First-principles data

HSE06 predicts that Mn<sub>3</sub>SbP<sub>4</sub>O<sub>16</sub> (Cm, monoclinic) has a largest sphere-integrated Mn moment magnitude of 3.98 μB.

r2SCAN predicts that In<sub>4</sub>RuNiSr<sub>2</sub> (Amm2, orthorhombic) has a 5p-projected electron count per In site in the occupied bands of 2.3 and an E<sub>F</sub>-referenced center of mass of the occupied In 5p partial DOS of -2.47 eV.

HSE06 predicts that AgMn<sub>3</sub>H<sub>2</sub>As<sub>3</sub>O<sub>12</sub> (C2/c, monoclinic) has a theoretical smallest direct band-gap energy E<sub>g</sub>,dir of 3.28 eV.

r2SCAN+rVV10 predicts that SiTeSe (C2/m, monoclinic) has a spectral reflectance R(λ) at 450 nm of 19 %, a spectral reflectance R(λ) at 550 nm of 30 %, a spectral reflectance R(λ) at 633 nm of 41 % and a spectral reflectance R(λ) at 650 nm of 41 %.

r2SCAN gives Al₃UC₃ (P6₃/mmc, no. 194) a theoretical VBM–CBM gap of 0.00 eV.

r2SCAN gives PdWTi<sub>2</sub> (P4/mmm, tetragonal) a width of the photon-energy range with hyperbolic dispersion of 0.00 eV and an average interband contribution to Im(ε) in the 800–2500 nm range of 42.

r2SCAN gives Ti3CrIr2 (P4/mmm) an ε′(633 nm) of 6.9 and an imaginary part of the relative permittivity at 633 nm of 28.

r2SCAN+rVV10 gives ordered Rb<sub>0.5</sub>Na<sub>1.5</sub>S (C2/m, monoclinic) an energy above the hull (EAH) of 70 meV per atom, an energy of cohesion of 2.94 eV per atom and a mass density of 2.49 g/cm3.